## rhombohedral hafnium niobium boride HfNbB2 (space group R-3m)
SevenNet-0 (machine-learned potential) results
C44: 138.5 GPa
polycrystalline Poisson's ratio ν (Hill average): 0.337
polycrystalline longitudinal sound velocity: 6.193 km s⁻¹
S-wave velocity of the polycrystalline material: 3.072 km s⁻¹
Debye temperature from elastic constants: 432.4 K